Calculated properties

At the DFT (PBE) level, Hf2Zr3O10 (I4/mmm) (+2% biaxial strain in the (001) plane) shows a calculated smallest valence-to-conduction band gap at the same k-point of 3.182 eV.

At the DFT (PBE) level, Ti4N4SO (Cm) shows a calculated smallest valence-to-conduction band gap at the same k-point of 2.013 eV.